According to isotropic Eliashberg theory in r2SCAN, Y2PaRu2 [Fdd2, no. 43] has a superconducting critical temperature T_c from the isotropic Eliashberg equations of 7.0 K.